With HSE06 hybrid DFT, we obtain for Fe3CrO6 (space group Cmc21) a Heyd–Scuseria–Ernzerhof (HSE06) energy gap Eg of 2.74 eV. Calculations on As3Co8O16 (space group P-1) with HSE06 hybrid DFT yield a Heyd–Scuseria–Ernzerhof (HSE06) energy gap Eg of 1.78 eV. Calculations on MnO4Ta (space group I41md) with HSE06 hybrid DFT yield a Heyd–Scuseria–Ernzerhof (HSE06) energy gap Eg of 2.66 eV. With HSE06 hybrid DFT, we obtain for La3O4 (space group P-3m1) a Heyd–Scuseria–Ernzerhof (HSE06) energy gap Eg of 0.95 eV. Calculations on F6LiV2 (space group P-31c) with HSE06 hybrid DFT yield a Heyd–Scuseria–Ernzerhof (HSE06) energy gap Eg of 0.73 eV. With HSE06 hybrid DFT, we obtain for Fe6Na7O13 (space group R-3) a Heyd–Scuseria–Ernzerhof (HSE06) energy gap Eg of 2.02 eV. Calculations on RbFeO2 (space group Pna21) with HSE06 hybrid DFT yield a Heyd–Scuseria–Ernzerhof (HSE06) energy gap Eg of 4.76 eV. With HSE06 hybrid DFT, we obtain for Fe3O4 (iron(II,III) oxide) (space group Imma) a Heyd–Scuseria–Ernzerhof (HSE06) energy gap Eg of 0.84 eV. Calculations on Mg4NiS5 (space group P-3m1) with HSE06 hybrid DFT yield a Heyd–Scuseria–Ernzerhof (HSE06) energy gap Eg of 2.79 eV. With HSE06 hybrid DFT, we obtain for MgNi2Cl6 (space group C2/m) a Heyd–Scuseria–Ernzerhof (HSE06) energy gap Eg of 4.47 eV. Calculations on CaLa3Ni4O12 (space group P-42m) with HSE06 hybrid DFT yield a Heyd–Scuseria–Ernzerhof (HSE06) energy gap Eg of 0.00 eV. With HSE06 hybrid DFT, we obtain for CoCsS2 (space group Immm) a Heyd–Scuseria–Ernzerhof (HSE06) energy gap Eg of 1.12 eV. Calculations on Fe5Li3S8 (space group P-4) with HSE06 hybrid DFT yield a Heyd–Scuseria–Ernzerhof (HSE06) energy gap Eg of 1.92 eV. With HSE06 hybrid DFT, we obtain for Mn3Ni2O8 (space group R-3m) a Heyd–Scuseria–Ernzerhof (HSE06) energy gap Eg of 3.13 eV. Calculations on Cl17Cs3Mn4Sb2 (space group P-3m1) with HSE06 hybrid DFT yield a Heyd–Scuseria–Ernzerhof (HSE06) energy gap Eg of 2.73 eV. Calculations on Cr2Nb4O13 (space group C2/m) with HSE06 hybrid DFT yield a Heyd–Scuseria–Ernzerhof (HSE06) energy gap Eg of 3.07 eV. With HSE06 hybrid DFT, we obtain for Co2H7Mg2O8 (space group Pm) a Heyd–Scuseria–Ernzerhof (HSE06) energy gap Eg of 3.78 eV. With HSE06 hybrid DFT, we obtain for β-lithium iron(III) oxide a Heyd–Scuseria–Ernzerhof (HSE06) energy gap Eg of 3.29 eV. With HSE06 hybrid DFT, we obtain for FeO4Pt (space group Cmmm) a Heyd–Scuseria–Ernzerhof (HSE06) energy gap Eg of 0.00 eV. With HSE06 hybrid DFT, we obtain for double perovskite Ba2NiO6Os a Heyd–Scuseria–Ernzerhof (HSE06) energy gap Eg of 0.83 eV. Calculations on Ba2P2Zn (space group Ibam) with HSE06 hybrid DFT yield a Heyd–Scuseria–Ernzerhof (HSE06) energy gap Eg of 1.26 eV. With HSE06 hybrid DFT, we obtain for O3-sodium ferrite a Heyd–Scuseria–Ernzerhof (HSE06) energy gap Eg of 2.89 eV. With HSE06 hybrid DFT, we obtain for NaNi2O4 (space group P21/m) a Heyd–Scuseria–Ernzerhof (HSE06) energy gap Eg of 1.88 eV. Calculations on orthorhombic CaO3V with HSE06 hybrid DFT yield a Heyd–Scuseria–Ernzerhof (HSE06) energy gap Eg of 1.67 eV. Calculations on CdMnO2 (space group R-3m) with HSE06 hybrid DFT yield a Heyd–Scuseria–Ernzerhof (HSE06) energy gap Eg of 1.03 eV. With HSE06 hybrid DFT, we obtain for Eu2RuH6 (space group Fm-3m) a Heyd–Scuseria–Ernzerhof (HSE06) energy gap Eg of 1.84 eV. With HSE06 hybrid DFT, we obtain for WCl3 (tungsten(III) chloride) (space group R-3) a Heyd–Scuseria–Ernzerhof (HSE06) energy gap Eg of 3.29 eV. With HSE06 hybrid DFT, we obtain for MnNiO6Ti2 (space group P1) a Heyd–Scuseria–Ernzerhof (HSE06) energy gap Eg of 2.69 eV. With HSE06 hybrid DFT, we obtain for Mn2Ni3O8Te (space group R-3m) a Heyd–Scuseria–Ernzerhof (HSE06) energy gap Eg of 2.09 eV. With HSE06 hybrid DFT, we obtain for MoNaO6Si2 (space group P-1) a Heyd–Scuseria–Ernzerhof (HSE06) energy gap Eg of 3.77 eV. Calculations on calcite-type vanadium borate with HSE06 hybrid DFT yield a Heyd–Scuseria–Ernzerhof (HSE06) energy gap Eg of 2.81 eV. Calculations on GeO3V (space group R-3) with HSE06 hybrid DFT yield a Heyd–Scuseria–Ernzerhof (HSE06) energy gap Eg of 2.54 eV.